Crystal & Symmetry & Case & Functional & Remark & Result \\
\hline
ordered Hf$_{0.75}$Zr$_{0.25}$C & Pm$\bar{3}$m, #221 & - & MACE-MPA-0 (machine-learned potential) & - & E$_f$ -0.99 eV atom⁻¹ \\
TiWO$_5$ & Pmn2$_1$, #31 & on the lattice of HfWO5 & LDA & - & mean NN distance 1.826 Å; ⟨d⟩ from the Ti site to its 5 NNs 1.996 Å \\
TaV$_2$C$_3$ & P$\bar{6}$m2, #187 & - & GGA-PBEsol & - & average volume per atom 11.3 Å³/atom \\
Sn$_3$Ge$_2$Si & Imm2, #44 & - & revTPSS & doubtful: it includes the strain energy of another functional's geometry & E$_f$ 0.05 eV atom⁻¹ \\